First-principles data

Crystal; Symmetry; Functional; Result
Ca₂NiPdN; P4/mmm, #123; r2SCAN meta-GGA; "unscreened intraband plasma energy 3.36 eV; smallest eigenvalue of the unscreened plasma frequency tensor 1.27 eV; lowest bulk plasmon energy 4.81 eV; width of the transparent region above the plasmon frequency 0.00 eV; solar absorptance of an opaque sample 46 %; T_vis of a 10 nm film 29 %"
Ba₂MgFeO₆; Fm3̄m, #225; r²SCAN+U; "unscreened intraband plasma energy 1.80 eV; lowest bulk plasmon energy 0.95 eV; width of the transparent region above the plasmon frequency 0.00 eV; solar absorptance of an opaque sample 74 %; T_vis of a 10 nm film 47 %; average imaginary part of the interband relative permittivity (800–2500 nm) 2.0"
CaRuIrB₂; I4̄m2, #119; r2SCAN meta-GGA; "unscreened intraband plasma energy 3.94 eV; smallest eigenvalue of the unscreened plasma frequency tensor 2.69 eV; lowest bulk plasmon energy 14.56 eV; onset of interband transitions 0.68 eV; solar absorptance of an opaque sample 62 %; T_vis of a 10 nm film 41 %"
Sr₄Pt₃Zn; Pmm2, #25; r2SCAN meta-GGA; "unscreened intraband plasma energy 3.26 eV; smallest eigenvalue of the unscreened plasma frequency tensor 1.90 eV; lowest bulk plasmon energy 7.09 eV; solar absorptance of an opaque sample 52 %; T_vis of a 10 nm film 34 %; bandwidth of hyperbolic dispersion 0.00 eV"
Pd₃Cu₃Ag; P6₃/m, #176; r2SCAN meta-GGA; "unscreened intraband plasma energy 4.76 eV; localized surface plasmon resonance quality factor −ε_1/ε_2 at 633 nm 0.42; solar absorptance of an opaque sample 34 %; T_vis of a 10 nm film 26 %; bandwidth of hyperbolic dispersion 0.00 eV; average imaginary part of the interband relative permittivity (800–2500 nm) 37"
HfNi₆Sn; P4/mmm, #123; r2SCAN meta-GGA; "unscreened intraband plasma energy 2.51 eV; smallest eigenvalue of the unscreened plasma frequency tensor 2.45 eV; lowest bulk plasmon energy 15.96 eV; localized surface plasmon resonance quality factor −ε_1/ε_2 at 633 nm 0.49; solar absorptance of an opaque sample 38 %; T_vis of a 10 nm film 23 %"
Ir₂FeGa; P4/mmm, #123; r2SCAN meta-GGA; "unscreened intraband plasma energy 4.95 eV; smallest eigenvalue of the unscreened plasma frequency tensor 4.03 eV; lowest bulk plasmon energy 20.74 eV; solar absorptance of an opaque sample 47 %; T_vis of a 10 nm film 18 %; bandwidth of hyperbolic dispersion 0.00 eV"
ScNbZn₆; P4/mmm, #123; r2SCAN meta-GGA; "unscreened intraband plasma energy 3.67 eV; smallest eigenvalue of the unscreened plasma frequency tensor 2.34 eV; lowest bulk plasmon energy 14.43 eV; localized surface plasmon resonance quality factor −ε_1/ε_2 at 633 nm 0.42; solar absorptance of an opaque sample 43 %; T_vis of a 10 nm film 38 %"
Pd₂Te₃; R3̄c, #167; r²SCAN+rVV10; "unscreened intraband plasma energy 3.89 eV; smallest eigenvalue of the unscreened plasma frequency tensor 3.75 eV; lowest bulk plasmon energy 17.18 eV; localized surface plasmon resonance quality factor −ε_1/ε_2 at 633 nm 0.20; solar absorptance of an opaque sample 34 %; T_vis of a 10 nm film 21 %"
Sr2Pd6BiSb; C2/m; r2SCAN meta-GGA; "unscreened intraband plasma energy 3.50 eV; smallest eigenvalue of the unscreened plasma frequency tensor 3.17 eV; localized surface plasmon resonance quality factor −ε_1/ε_2 at 633 nm 0.10; solar absorptance of an opaque sample 47 %; T_vis of a 10 nm film 31 %; bandwidth of hyperbolic dispersion 0.00 eV"
BaPd₄Ag₂; I4/mmm, #139; r2SCAN meta-GGA; "unscreened intraband plasma energy 3.51 eV; smallest eigenvalue of the unscreened plasma frequency tensor 3.33 eV; solar absorptance of an opaque sample 47 %; T_vis of a 10 nm film 34 %; bandwidth of hyperbolic dispersion 0.00 eV; average imaginary part of the interband relative permittivity (800–2500 nm) 28"
Sc₃TeS; P2₁/m, #11; r2SCAN meta-GGA; "unscreened intraband plasma energy 2.27 eV; smallest eigenvalue of the unscreened plasma frequency tensor 1.75 eV; lowest bulk plasmon energy 17.63 eV; localized surface plasmon resonance quality factor −ε_1/ε_2 at 633 nm 0.11; solar absorptance of an opaque sample 51 %; T_vis of a 10 nm film 39 %"
Sc₃Ni₂Si₄; C2/m, #12; r2SCAN meta-GGA; "unscreened intraband plasma energy 3.10 eV; smallest eigenvalue of the unscreened plasma frequency tensor 2.19 eV; lowest bulk plasmon energy 17.12 eV; solar absorptance of an opaque sample 48 %; T_vis of a 10 nm film 26 %; bandwidth of hyperbolic dispersion 0.00 eV"
La2Pt3InAl4; P-4m2; r2SCAN meta-GGA; "unscreened intraband plasma energy 4.12 eV; smallest eigenvalue of the unscreened plasma frequency tensor 2.52 eV; lowest bulk plasmon energy 13.99 eV; localized surface plasmon resonance quality factor −ε_1/ε_2 at 633 nm 0.25; solar absorptance of an opaque sample 41 %; T_vis of a 10 nm film 32 %"
Y₅BiTe₅; C2/m, #12; r²SCAN+rVV10; "unscreened intraband plasma energy 3.37 eV; smallest eigenvalue of the unscreened plasma frequency tensor 2.98 eV; lowest bulk plasmon energy 1.25 eV; width of the transparent region above the plasmon frequency 0.37 eV; solar absorptance of an opaque sample 65 %; T_vis of a 10 nm film 60 %"
Ca2Pd3GaSi4; P-4m2; r2SCAN meta-GGA; "unscreened intraband plasma energy 5.15 eV; smallest eigenvalue of the unscreened plasma frequency tensor 3.92 eV; lowest bulk plasmon energy 15.47 eV; localized surface plasmon resonance quality factor −ε_1/ε_2 at 633 nm 0.53; solar absorptance of an opaque sample 38 %; T_vis of a 10 nm film 39 %"
Pt₃AgB; P6̄m2, #187; r2SCAN meta-GGA; "unscreened intraband plasma energy 6.20 eV; smallest eigenvalue of the unscreened plasma frequency tensor 5.29 eV; lowest bulk plasmon energy 15.87 eV; localized surface plasmon resonance quality factor −ε_1/ε_2 at 633 nm 0.49; solar absorptance of an opaque sample 36 %; T_vis of a 10 nm film 27 %"
LaNi₄Si; Cmmm, #65; r2SCAN meta-GGA; "unscreened intraband plasma energy 3.89 eV; smallest eigenvalue of the unscreened plasma frequency tensor 3.29 eV; lowest bulk plasmon energy 15.04 eV; localized surface plasmon resonance quality factor −ε_1/ε_2 at 633 nm 0.38; solar absorptance of an opaque sample 36 %; T_vis of a 10 nm film 27 %"
Ca5Ge2P; Pbam; r2SCAN meta-GGA; "unscreened intraband plasma energy 2.65 eV; smallest eigenvalue of the unscreened plasma frequency tensor 0.16 eV; lowest bulk plasmon energy 12.76 eV; solar absorptance of an opaque sample 58 %; T_vis of a 10 nm film 32 %; bandwidth of hyperbolic dispersion 0.98 eV"
La₂Rh₂Cd; P4/mbm, #127; r2SCAN meta-GGA; "unscreened intraband plasma energy 2.69 eV; smallest eigenvalue of the unscreened plasma frequency tensor 2.49 eV; lowest bulk plasmon energy 11.16 eV; localized surface plasmon resonance quality factor −ε_1/ε_2 at 633 nm 0.11; solar absorptance of an opaque sample 41 %; T_vis of a 10 nm film 21 %"
Ba₂GaBiAs; P2₁/m, #11; r²SCAN+rVV10; "unscreened intraband plasma energy 2.61 eV; smallest eigenvalue of the unscreened plasma frequency tensor 0.78 eV; lowest bulk plasmon energy 10.65 eV; solar absorptance of an opaque sample 64 %; T_vis of a 10 nm film 47 %; bandwidth of hyperbolic dispersion 0.49 eV"
YGaSi; I4₁md, #109; r2SCAN meta-GGA; "unscreened intraband plasma energy 2.29 eV; smallest eigenvalue of the unscreened plasma frequency tensor 2.15 eV; lowest bulk plasmon energy 15.22 eV; localized surface plasmon resonance quality factor −ε_1/ε_2 at 633 nm 0.04; solar absorptance of an opaque sample 44 %; T_vis of a 10 nm film 25 %"
CuSnP; P6̄m2, #187; r2SCAN meta-GGA; "unscreened intraband plasma energy 5.34 eV; smallest eigenvalue of the unscreened plasma frequency tensor 4.45 eV; lowest bulk plasmon energy 16.29 eV; solar absorptance of an opaque sample 40 %; T_vis of a 10 nm film 10 %; bandwidth of hyperbolic dispersion 0.26 eV"
Ni₂InAs; Pbcm, #57; r2SCAN meta-GGA; "unscreened intraband plasma energy 4.61 eV; smallest eigenvalue of the unscreened plasma frequency tensor 4.22 eV; lowest bulk plasmon energy 15.92 eV; localized surface plasmon resonance quality factor −ε_1/ε_2 at 633 nm 0.32; solar absorptance of an opaque sample 37 %; T_vis of a 10 nm film 31 %"